optPBE-vdW predicts that Cu2ZnGeTe4 (space group I-4) (+1.5% uniaxial strain along [001], other dimensions held) has an energy relative to the unstrained structure of 1.160 meV per atom and a uniaxial stress (tension positive) of 0.924 GPa.